| crystal | space group | functional | remark | formation enthalpy [eV per atom] |
|---|---|---|---|---|
| Sn4Co8Dy3 | P63mc | DFT-PBE | - | -0.30 |
| RuAlLa2Se6 | P4/mmm | DFT-PBEsol | doubtful: it includes the strain energy of another functional's geometry | -0.96 |